First-principles data

Crystal & Space group & System & Functional & Remark & Relative energy per cell of 6 atoms (reference spin state: largest moment 0.11 μB, sum of moments 0.25 μB) [eV] \\
\hline
tetragonal TiAl & P4/mmm & free-standing 0.69 nm thick (111) film, indices of the four-atom cell, 3 atomic layers, in a competing spin state with moments of up to 0.36 μB that sum to 0.85 μB & PBEsol on rescaled r2SCAN geometries & functionals differ widely on its moments & 0.004 \\